Simulation summary

[EV93] MgCd3Hf4Bi4 [Amm2, no. 38]: density of states within about 0.4 eV of the Fermi energy = 0.483 states/eV per atom
[PBEsol] TiW4CN4 [Amm2, no. 38], neutral N vacancy (site 4 of 4), 50 atoms/cell: density of states within about 0.4 eV of the Fermi energy = 0.385 states/eV per atom
[r2SCAN] Fe7Ni [P4/mmm, no. 123]: density of states within about 0.4 eV of the Fermi energy = 0.837 states/eV per atom, spin polarization near EF = -65.51 %, maximum local spin moment = 2.658 Bohr magnetons
[HSE06] Sc3InHf2N6 [Pm, no. 6]: density of states within about 0.4 eV of the Fermi energy = 0.153 states/eV per atom
[r2SCAN] CoAgCu5 [I4mm, no. 107]: density of states within about 0.4 eV of the Fermi energy = 0.405 states/eV per atom, spin polarization near EF = -35.34 %, maximum local spin moment = 1.927 Bohr magnetons
[HSE12] PtPdSi [Pnma, no. 62], neutral Pd on the Pt site, 24 atoms/cell: density of states within about 0.4 eV of the Fermi energy = 0.134 states/eV per atom
[PBEsol] copper cobaltite spinel, neutral interstitial F, 28 atoms/cell: density of states within about 0.4 eV of the Fermi energy = 0.790 states/eV per atom, spin polarization near EF = -21.28 %, M_tot per cell = 2.74 Bohr magnetons, maximum local spin moment = 0.267 Bohr magnetons
[optB88-vdW] Ca2Rh3CuSb4 [C222, no. 21], Cd incorporated on the Ca sublattice, 1-in-6 replacement: density of states within about 0.4 eV of the Fermi energy = 0.555 states/eV per atom